{"compound": "bare (110)-oriented molybdenum surface", "system": "C atom (in C2H6Al; bonded to 3 H and Al, and to Mo of the surface) of the adsorbed product of the step AlHMe2 → AlMe2* + H*, surface coverage 0.89 nm⁻²", "method": "r2SCAN+rVV10", "remark": "the product may have lower forms", "distance from C to its nearest bonded H neighbour [angstrom]": 1.09, "longest C-H bond distance [angstrom]": 1.12, "internuclear distance of the carbon-aluminum bond [angstrom]": 2.09, "r(C_ads–Mo_surf) [angstrom]": 2.40, "height above the topmost non-hydrogen atom of the adsorbate-free surface [angstrom]": 2.6}
{"compound": "hydroxylated monoclinic ZrO2 (-111) facet with 4.5 μ-OH groups per nm²", "system": "C atom (in C16H41HfN4; bonded to 2 H, N and C; one of 8 alike) of reacted Hf(NEt2)4 (turned into C16H41HfN4 (with H from the slab, on O)), surface coverage 0.56 nm⁻²", "method": "r2SCAN+rVV10", "remark": "other products may be lower", "distance from C to its nearest bonded H neighbour [angstrom]": 1.09, "longest C-H bond distance [angstrom]": 1.10, "internuclear distance of the carbon-nitrogen bond [angstrom]": 1.47, "C-C bond distance [angstrom]": 1.53, "height above the topmost non-hydrogen atom of the adsorbate-free surface [angstrom]": 4.7}
{"compound": "bare (010) surface of NiSi (space group Pnma, b < a and b < c)", "system": "C atom (bonded to 3 H and Si; one of 3 alike) of intact adsorbed SiMe3(OH), surface coverage 0.89 nm⁻²", "method": "r2SCAN+rVV10", "remark": "the thin slab distorts; the surface is metastable, as it has a lower form", "distance from C to its nearest bonded H neighbour [angstrom]": 1.09, "longest C-H bond distance [angstrom]": 1.10, "internuclear distance of the carbon-silicon bond [angstrom]": 1.85, "height above the topmost non-hydrogen atom of the adsorbate-free surface [angstrom]": 3.2}
{"compound": "amorphous Si2N2O with 1.7 NH2, 3.4 OH and 3.4 NH per nm²", "system": "C atom (bonded to 3 H and N; one of 8 alike) of intact adsorbed Hf(NMe2)4, coverage 0.85 per nm²", "method": "r2SCAN+rVV10", "remark": "one small patch, and a learned potential made the glass; the surface is metastable, as it has a lower form", "distance from C to its nearest bonded H neighbour [angstrom]": 1.09, "longest C-H bond distance [angstrom]": 1.10, "internuclear distance of the carbon-nitrogen bond [angstrom]": 1.46, "height above the topmost non-hydrogen atom of the adsorbate-free surface [angstrom]": 2.5}
{"compound": "β-Si3N4(0001) with 6.0 NH2 and 6.0 NH per nm²", "system": "C atom (in C9H24N3Zr; bonded to 3 H and N; one of 3 alike) of the adsorbed product of the step N-H* + Zr(NEtMe)4 → N-Zr(NEtMe)3* + HNEtMe, coverage 0.67 per nm²", "method": "r2SCAN+rVV10", "remark": "the product may have lower forms", "distance from C to its nearest bonded H neighbour [angstrom]": 1.09, "longest C-H bond distance [angstrom]": 1.10, "internuclear distance of the carbon-nitrogen bond [angstrom]": 1.46, "height above the topmost non-hydrogen atom of the adsorbate-free surface [angstrom]": 2.8}
{"compound": "OH/H-terminated Si0.5Ge0.5(100) (OH on Si and H on Ge of each dimer, alternating sides along the row)", "system": "C atom (in C2H5; bonded to 2 H and C, and to Si of the surface) of reacted ZnEt2 (split into C2H5Zn (on Ge and O) and C2H5 (on Si)), surface coverage 0.82 nm⁻²", "method": "r2SCAN+rVV10", "remark": "one random arrangement of the alloy; other products may be lower", "distance from C to its nearest bonded H neighbour [angstrom]": 1.09, "longest C-H bond distance [angstrom]": 1.10, "C-C bond distance [angstrom]": 1.53, "r(C_ads–Si_surf) [angstrom]": 1.87, "height above the topmost non-hydrogen atom of the adsorbate-free surface [angstrom]": -0.3}
{"compound": "am-Al2O3 with a surface OH concentration of 7.2 per nm²", "system": "C atom (in C8H25N4Zr; bonded to 3 H and N; one of 8 alike) of reacted Zr(NMe2)4 (turned into C8H25N4Zr (with H from the slab, on O)), surface coverage 0.45 nm⁻²", "method": "r2SCAN+rVV10", "remark": "one small patch, and a learned potential made the glass; the surface is metastable, as it has a lower form; other products may be lower", "distance from C to its nearest bonded H neighbour [angstrom]": 1.09, "longest C-H bond distance [angstrom]": 1.10, "internuclear distance of the carbon-nitrogen bond [angstrom]": 1.45, "height above the topmost non-hydrogen atom of the adsorbate-free surface [angstrom]": 3.3}
{"compound": "bare (110)-oriented copper surface", "system": "C atom (in CH3; bonded to 3 H, and to 2 Cu of the surface) of the adsorbed product of the step AlMe3 → AlMe2* + Me*, surface coverage 0.93 nm⁻²", "method": "r2SCAN+rVV10", "remark": "the product may have lower forms", "distance from C to its nearest bonded H neighbour [angstrom]": 1.09, "longest C-H bond distance [angstrom]": 1.12, "closest C–Cu contact distance to the surface [angstrom]": 2.05, "C-Cu bond length to surface (max) [angstrom]": 2.14, "height above the topmost non-hydrogen atom of the adsorbate-free surface [angstrom]": 1.8}
{"compound": "clean GaAs(110)", "system": "C atom (in C2H6N; bonded to 3 H and N; one of 2 alike) of the adsorbed product of the step Ti(NMe2)4 → Ti(NMe2)3* + NMe2*, surface coverage 0.74 nm⁻²", "method": "r2SCAN+rVV10", "remark": "the product may have lower forms", "distance from C to its nearest bonded H neighbour [angstrom]": 1.09, "longest C-H bond distance [angstrom]": 1.10, "internuclear distance of the carbon-nitrogen bond [angstrom]": 1.44, "height above the topmost non-hydrogen atom of the adsorbate-free surface [angstrom]": 2.4}
{"compound": "monoclinic HfO2(001) after amination, with bridge-bonded NH2 at 3.8 nm⁻² and bridge-bonded OH at 3.8 nm⁻²", "system": "C atom (bonded to 3 H and C; C-C 1.50 Å) of intact adsorbed acetylacetone (enol), surface coverage 0.95 nm⁻²", "method": "r2SCAN+rVV10", "remark": "the surface is metastable, as it has a lower form; at best metastable, as a reacted form is lower", "distance from C to its nearest bonded H neighbour [angstrom]": 1.09, "longest C-H bond distance [angstrom]": 1.10, "height above the topmost non-hydrogen atom of the adsorbate-free surface [angstrom]": 2.1}
{"compound": "In2O3(111) (bixbyite, hydroxylated, bridging OH: 3.4 nm⁻²)", "system": "C atom (in C8H25HfN4; bonded to 3 H and N; one of 8 alike) of reacted Hf(NMe2)4 (turned into C8H25HfN4 (with H from the slab, on In and O)), surface coverage 0.56 nm⁻²", "method": "r2SCAN+rVV10", "remark": "other products may be lower", "distance from C to its nearest bonded H neighbour [angstrom]": 1.09, "longest C-H bond distance [angstrom]": 1.10, "internuclear distance of the carbon-nitrogen bond [angstrom]": 1.45, "height above the topmost non-hydrogen atom of the adsorbate-free surface [angstrom]": 3.4}
{"compound": "am-Ta2O5 with a surface OH concentration of 4.7 per nm²", "system": "C atom (in C7H12HfNO; bonded to 3 H and N; one of 2 alike) of the adsorbed product of the step O-Hf(C5H5)(NMe2)2* + H2O → O-Hf(C5H5)(NMe2)(OH)* + HNMe2 (earlier: HfCp(NMe2)3 binds at O-H and loses NMe2 as HNMe2), surface coverage 0.79 nm⁻²", "method": "r2SCAN+rVV10", "remark": "one small patch, and a learned potential made the glass; the surface is metastable, as it has a lower form; the product may have lower forms", "distance from C to its nearest bonded H neighbour [angstrom]": 1.09, "longest C-H bond distance [angstrom]": 1.10, "internuclear distance of the carbon-nitrogen bond [angstrom]": 1.46, "height above the topmost non-hydrogen atom of the adsorbate-free surface [angstrom]": 1.3}
{"compound": "SiO2(10-10) (α-quartz) hydroxylated with 7.6 vicinal silanols per nm²", "system": "C atom (bonded to 3 H and Al; C-Al 1.96 Å) of intact adsorbed AlMe2Cl, surface coverage 0.76 nm⁻²", "method": "r2SCAN+rVV10", "distance from C to its nearest bonded H neighbour [angstrom]": 1.09, "longest C-H bond distance [angstrom]": 1.10, "height above the topmost non-hydrogen atom of the adsorbate-free surface [angstrom]": 1.9}
{"compound": "bare (110)-oriented tantalum surface", "system": "C atom (bonded to 3 H and C; one of 2 alike) of intact adsorbed acetylacetone (enol), surface coverage 0.81 nm⁻²", "method": "r2SCAN+rVV10", "distance from C to its nearest bonded H neighbour [angstrom]": 1.09, "longest C-H bond distance [angstrom]": 1.10, "C-C bond distance [angstrom]": 1.50, "height above the topmost non-hydrogen atom of the adsorbate-free surface [angstrom]": 3.4}
{"compound": "ZnO(0001) (wurtzite, hydroxylated, 5.6 bridging OH/nm²)", "system": "C atom (in C4H12InN2; bonded to 3 H and N; C-N 1.44 Å; one of 2 alike) of the adsorbed product of the step O-H* + In(NMe2)3 → O-In(NMe2)2* + HNMe2, surface coverage 0.92 nm⁻²", "method": "r2SCAN+rVV10", "remark": "the slab has an unscreened polarization field; the product may have lower forms", "distance from C to its nearest bonded H neighbour [angstrom]": 1.09, "longest C-H bond distance [angstrom]": 1.11, "height above the topmost non-hydrogen atom of the adsorbate-free surface [angstrom]": 4.0}
{"compound": "adsorbate-free (111) surface of CoSi2 with Si/Co/Si as its top three atomic layers", "system": "C atom (bonded to 3 H and N; one of 6 alike) of intact adsorbed HfCp(NMe2)3, surface coverage 0.91 nm⁻²", "method": "r2SCAN+rVV10", "remark": "partly dissociated, with a bond stretched by over 18%", "distance from C to its nearest bonded H neighbour [angstrom]": 1.09, "longest C-H bond distance [angstrom]": 1.10}
{"compound": "bare Co(0001)", "system": "C atom (in C2H6Al; bonded to 3 H and Al; one of 2 alike) of the adsorbed product of the step AlMe3 → AlMe2* + Me*, coverage 1.19 per nm²", "method": "r2SCAN+rVV10", "remark": "the product may have lower forms", "distance from C to its nearest bonded H neighbour [angstrom]": 1.09, "longest C-H bond distance [angstrom]": 1.10, "internuclear distance of the carbon-aluminum bond [angstrom]": 1.97, "height above the topmost non-hydrogen atom of the adsorbate-free surface [angstrom]": 3.4}